Computed values

Formula, Symmetry, Method, Sommerfeld coefficient γ in r2SCAN [mJ/(mol K²)]
SrZnIn3, No. 107, r2SCAN with the coupling to phonons, 3.59